When HgMnTe₃O₁₂ (P2/c) is calculated with r2SCAN+U (remark: the magnetic order is undecided), the net moment is 0.18 μB per atom.

We ran r²SCAN on orthorhombic antiperovskite Ca₃SiO (Pnma) and found that its net moment is 0.00 μB per atom.

When Sr₆PbZr(BO₃)₆ (R3̄) is calculated with r2SCAN+rVV10, the net moment is 0.00 μB per atom.

We ran r2SCAN+rVV10 on Li₂Ca₂MgSn₂Te₆ (R3̄m) and found that its net moment is 0.00 μB per atom.